Simulation summary

GaAlAs2 (P3m1) (at 8 GPa) was studied in PBEsol, where its lowest optical phonon at the zone centre (negative if imaginary) equals 45.13 cm⁻¹, its mean lattice thermal conductivity at 300 K equals 25.78 W/(m K), its lattice thermal conductivity across the c axis at 300 K equals 27.07 W/(m K) and its mean lattice thermal conductivity at 300 K with a single isotope of each element equals 26.11 W/(m K). Measurements on Al0.5Ga0.5As (alloy, F-43m) at ambient pressure find a thermal conductivity of 11 W/(m K) (alloy).